revTPSS predicts that MnNi [R-3m, No. 166] (remark: doubtful) has a calculated band gap of 0.0 eV. Experiment gives MnNi (L1_0, P4/mmm) a band gap of 0 eV (a metal, no gap).

HSE06@PBE gives Zn4SSeTe2 [P3m1, No. 156] a calculated band gap of 1.1 eV.

GLLB-SC predicts that HfZrTi2O8 [I-4] (+0.5% biaxial strain in the (001) plane) has a calculated band gap of 5.4 eV.

AM05 gives TaVCo6 [P-6m2, No. 187] (at a pressure of 4 GPa) a calculated band gap of 0.0 eV.

LDA gives InGaAlAs3 [P3m1, No. 156] a calculated band gap of 0.0 eV.

PBE gives HgPb2Sn [Cm, No. 8] a calculated band gap of 0.0 eV.

HSE06 predicts that Sn5Ge7 [C2, No. 5] has a calculated band gap of 0.2 eV.

vdW-DF2 gives ZrPtS4 [P2/m, No. 10] (ε_biax = +0.75% in the (100) plane) a calculated band gap of 0.7 eV.

PBEsol predicts that Ba2HfRuO6 [P4/mmm, No. 123] (under biaxial strain of +1.6% in the (001) plane, other dimensions fixed) (remark: not the ground state) has a calculated band gap of 0.0 eV.

r2SCAN predicts that LuTa3O9 [P21/m, No. 11] has a calculated band gap of 3.9 eV.

HSE06@PBE predicts that Ge5Si [Imm2, No. 44] has a calculated band gap of 0.9 eV.

PBEsol0 gives SnGeS2 [Pmn21, No. 31] a calculated band gap of 2.0 eV.

LDA gives AgZn2GaO4 [P2/m, No. 10] (at a pressure of 2 GPa) a calculated band gap of 0.7 eV.

PBE predicts that HfVGe2 [R-3m] has a calculated band gap of 0.0 eV.

PBE predicts that Zn5S4Se [R3m, No. 160] (-2.25% strain applied along the [11-20] axis) has a calculated band gap of 1.4 eV.

HSEsol predicts that ScAl3C3 [P63/mmc] (+2.25% biaxial strain in the (0001) plane) has a calculated band gap of 0.5 eV.

HSE06@PBE predicts that MgPbGe2N4 [Cm, No. 8] (at a pressure of 5 GPa) has a calculated band gap of 1.9 eV.

GLLB-SC predicts that TiO2 [P42/nmc] (on the lattice of ZrO2) has a calculated band gap of 3.4 eV. As measured, unstrained TiO2 (anatase, I41/amd) has a band gap of 3.2 eV (bulk value).

LDA gives Pd3Ni3Si2 [Pmmm, No. 47] a calculated band gap of 0.0 eV.

PBE gives AgBGe [P63/mmc, No. 194] a calculated band gap of 0.0 eV.

RPBE predicts that 19H-SiC [P3m1, No. 156] has a calculated band gap of 2.0 eV. Experimentally, SiC (4H, P63mc) has a band gap of 3.2 eV (300 K).

SCAN predicts that Mo2S2SeTe [P3m1, No. 156] (+2% strain applied along the [0001] axis) has a calculated band gap of 0.3 eV.

PBE+D3(BJ) predicts that BeZnSeTe [P3m1, No. 156] (ε_biax = +1.5% in the (0001) plane) has a calculated band gap of 1.4 eV.

WC predicts that a nanosheet of TiSSe (constrained to the SnSSe lattice) has a calculated band gap of 0.4 eV.

GLLB-SC gives BaCdF2Cl2 [R-3m, No. 166] a calculated band gap of 6.8 eV.

LDA predicts that NiAs-type FeSe (ε_biax = -1.5% in the (0001) plane) has a calculated band gap of 0.0 eV.

PBEsol0 gives Sn2ZrGeS4Se4 [C2, No. 5] a calculated band gap of 3.0 eV.

PBEsol gives Sr2ZrTiO6 [P4/mmm, No. 123] a calculated band gap of 2.4 eV.

PBE0@PBE gives B2 CsCl (ε_biax = +0.5% in the (111) plane) a calculated band gap of 7.4 eV. Experimentally, unstrained CsCl (Pm-3m) has a band gap of 8.2 eV.

HSE06 gives BiAsS2 [P3m1, No. 156] (constrained to the BiAsSe2 lattice) a calculated band gap of 0.0 eV.

HSE06@PBE predicts that W2Mo2STe7 [Pm, No. 6] (-2% strain applied along the [100] axis) has a calculated band gap of 1.2 eV.

mBJ gives AgAl5S8 [F-43m, No. 216] a calculated band gap of 1.9 eV.